Q: What does r2SCAN give for an additional F atom in a-Ta50C25N25 (one supercell, highest-energy transition state of the easiest percolating path, with Ta atoms at 2.03, 2.11 and 2.18 Å) (remark: a learned potential made the glass; no mode is imaginary here, as the unstable one also moves the host)?
A: The fluorine vibrational wavenumber in the fixed host (lowest of three modes) is 227 cm-1, the partial-Hessian vibrational frequency (only the F atom displaced, middle of three modes) is 349 cm-1 and the ν_max of the three F modes (host fixed) is 596 cm-1.

Task: estimate the HSE06 result for a complex of a germanium substitutional and an aluminum substitutional in C (space group Fd-3m, no. 227) (lowest-energy configuration for each charge state) (remark: the pair may not be bound).
Answer: shift of the defect formation energy on -1.5% hydrostatic volume change, q = -1, Fermi level pinned at the valence band maximum 923 meV, shift of the defect formation energy on +1.5% hydrostatic volume change, q = -1, Fermi level pinned at the valence band maximum -905 meV, formation energy relative to the unstrained crystal at -2% biaxial strain in the (001) plane, most stable orientation, defect charge -1, Fermi energy at the valence band edge 2019 meV, formation energy relative to the unstrained crystal at +2% biaxial strain in the (001) plane, most stable orientation, defect charge -1, Fermi energy at the valence band edge -2375 meV, E_form(ε = -1%) − E_form(ε = 0), uniaxial σ ∥ [110], q = -1, E_F = E_V, lowest-energy orientation 438 meV and E_form(ε = +1%) − E_form(ε = 0), uniaxial σ ∥ [110], q = -1, E_F = E_V, lowest-energy orientation -633 meV

Q: What does r2SCAN give for an arsenic atom occupying an oxygen lattice site in wurtzite OZn (space group P6_3mc, no. 186) (total magnetic moment 0 μB for q = +3 and 1 μB for q = +2) (remark: it has rearranged away from the named sites; the same atoms are lower as another defect; a lower electronic state was found; one charge is never the lowest (negative U); one vibration describes it poorly; from an extrapolated curve; such values missed their lab check)?
A: The Huang–Rhys factor S for relaxation in charge state +2 from the geometry of charge state +3 is 73.

Task: estimate the r2SCAN+rVV10//rev-vdW-DF2 result for Sc(N(CH3)2)2 adsorbed on Sc/Si-terminated ScSi(010) (axes c < a < b) (remark: the same calculation in rev-vdW-DF2 missed its lab check).
Answer: energy of formation from Sc(s), CH4(g), NH3(g) and H2(g) 1.30 eV